Calculated properties

When GaN (gallium mononitride) (#186) (wurtzite structure, in uniaxial strain normal to (10-10), lateral lattice held) is calculated with DFT-PBEsol, the true stress at 1.2% tensile strain is 4.08 GPa, the true stress at 3% tensile strain is 9.84 GPa, the true stress at 6% tensile strain is 18.5 GPa, the true stress at 9% tensile strain is 25.8 GPa, the true stress at 12% tensile strain is 31.7 GPa and the true stress at 15% tensile strain is 35.4 GPa.